| crystal | symmetry | system | functional | remark | excess energy of the relaxed damaged cell over the undamaged cell [eV] |
|---|---|---|---|---|---|
| Si₃N₄ (trisilicon tetranitride) | - | recoiling N atom, β-Si₃N₄ structure type, one 15.7 eV recoil event along [-0.17 -0.01 0.19 -1] from a site on a threefold rotation axis with 3-fold silicon coordination, directed 70° away from a bonded neighbour, nitrogen atom 3.8 Å ahead lying 1.2 Å off the initial line of flight, 182-atom supercell at 0 K | r²SCAN | not checked against measurements | 8.39 |
| SiGe | F-43m | recoiling Ge atom, single 20.6 eV recoil along [1 0.08 0.09] in a 144-atom cell at 0 K, 4-fold Si coordination, launched 55° from the vector to a bonded neighbour, initial line of flight passing 1.4 Å from the Si atom 4.4 Å ahead | r²SCAN | not checked against measurements | 6.86 |